Calculated properties

formula & case & method & remark & core-level Hf 4f7/2 binding energy (from the vacuum level of the adsorbate-free surface, calibrated to one measured line) [eV] \\
\hline
hydroxylated monoclinic HfO2(-111) surface (2.3 terminal OH/nm², 2.3 bridging OH/nm²) & surface Hf atom (bonded to 6 O, and to Cl of the adsorbate; 1.6 Å below the adsorbate-free surface's top heavy atom) beside intact adsorbed MoO2Cl2, areal coverage of 0.76 per square nanometer & HSE06 ΔSCF on r2SCAN+rVV10 geometries & its lab check passed, but had no case like this; its calibration, in a metal, may not carry over; less sure for a transition metal in a compound & 21.50 \\